First-principles data

## Tl2CdCl2F2 in I4/mmm
r2SCAN results
EFG Vzz (Tl): 4.07 ×10²¹ V/m²
ηQ(Tl): 0.00
EFG Vzz (Cd): -1.47 ×10²¹ V/m²
ηQ(Cd): 0.00
EFG Vzz (Cl): 6.11 ×10²¹ V/m²
ηQ(Cl): 0.00

## PtTiF6 in C2/m
r2SCAN+rVV10 results
EFG Vzz (Ti): -11.3 ×10²¹ V/m²
ηQ(Ti): 0.08
magnitude of e²qQ/h at the Ti site: 67.7 MHz
maximum titanium nuclear quadrupole resonance (NQR) frequency: 14.5 MHz

## ordered Sr0.5Ca0.5SnO3 in Pmc21
r2SCAN results
EFG Vzz (Sr): -5.31 ×10²¹ V/m²
ηQ(Sr): 0.63
magnitude of e²qQ/h at the Sr site: 39.2 MHz
maximum strontium nuclear quadrupole resonance (NQR) frequency: 6.31 MHz
EFG Vzz (Ca): -2.39 ×10²¹ V/m²
ηQ(Ca): 0.01

## Co2Te5 in C2/c
r2SCAN results
EFG Vzz (Co): -1.48 ×10²¹ V/m²
ηQ(Co): 0.64
magnitude of e²qQ/h at the Co site: 15.0 MHz
maximum cobalt nuclear quadrupole resonance (NQR) frequency: 3.07 MHz

## LaMn2AsN2 in P21/m
r2SCAN results
EFG Vzz (La): 12.2 ×10²¹ V/m²
ηQ(La): 0.90
magnitude of e²qQ/h at the La site: 60.6 MHz
maximum lanthanum nuclear quadrupole resonance (NQR) frequency: 11.8 MHz
EFG Vzz (Mn): -4.35 ×10²¹ V/m²
ηQ(Mn): 0.98

## SrIrGe in P4/nmm
r2SCAN+rVV10 results
EFG Vzz (Sr): -4.62 ×10²¹ V/m²
ηQ(Sr): 0.00
magnitude of e²qQ/h at the Sr site: 34.1 MHz
maximum strontium nuclear quadrupole resonance (NQR) frequency: 5.68 MHz
EFG Vzz (Ge): 0.56 ×10²¹ V/m²
ηQ(Ge): 0.00

## Cs2LiAsS4 in Fddd
r2SCAN+rVV10 results
EFG Vzz (Cs): 10.4 ×10²¹ V/m²
ηQ(Cs): 0.64
magnitude of e²qQ/h at the Cs site: 0.865 MHz
maximum cesium nuclear quadrupole resonance (NQR) frequency: 0.178 MHz
EFG Vzz (Li): 0.014 ×10²¹ V/m²
ηQ(Li): 0.82

## Pb2Ge(SeO3)4 in P21/c
r2SCAN results
EFG Vzz (Pb): -12.7 ×10²¹ V/m²
ηQ(Pb): 0.39
EFG Vzz (Ge): 2.47 ×10²¹ V/m²
ηQ(Ge): 0.56
magnitude of e²qQ/h at the Ge site: 11.7 MHz
maximum germanium nuclear quadrupole resonance (NQR) frequency: 1.90 MHz

## SrOs2P2 in I4/mmm
r2SCAN results
EFG Vzz (Sr): -4.93 ×10²¹ V/m²
ηQ(Sr): 0.00
magnitude of e²qQ/h at the Sr site: 36.3 MHz
maximum strontium nuclear quadrupole resonance (NQR) frequency: 6.06 MHz
EFG Vzz (P): -1.37 ×10²¹ V/m²
ηQ(P): 0.00

## La3FeSiS7 in P63
r2SCAN results
EFG Vzz (La): -10.1 ×10²¹ V/m²
ηQ(La): 0.88
magnitude of e²qQ/h at the La site: 50.3 MHz
maximum lanthanum nuclear quadrupole resonance (NQR) frequency: 9.88 MHz
EFG Vzz (Fe): 7.07 ×10²¹ V/m²
ηQ(Fe): 0.00

## K2Ag2PaSe4 in C2/m
r2SCAN+rVV10 results
EFG Vzz (K): -0.55 ×10²¹ V/m²
ηQ(K): 0.09
magnitude of e²qQ/h at the K site: 0.799 MHz
maximum potassium nuclear quadrupole resonance (NQR) frequency: 0.400 MHz
EFG Vzz (Ag): -1.17 ×10²¹ V/m²
ηQ(Ag): 0.89

## Li2CaNiF6 in R3
r2SCAN+U results
EFG Vzz (Ca): 1.59 ×10²¹ V/m²
ηQ(Ca): 0.00
magnitude of e²qQ/h at the Ca site: 1.57 MHz
maximum calcium nuclear quadrupole resonance (NQR) frequency: 0.336 MHz
EFG Vzz (Ni): 0.067 ×10²¹ V/m²
ηQ(Ni): 0.00